Calculated properties

Within DFT (LDA), CdHg4S5 [I-4m2] (+4.5% uniaxial strain along [110], other dimensions held) is found to have a theoretical band gap of 0.0 eV.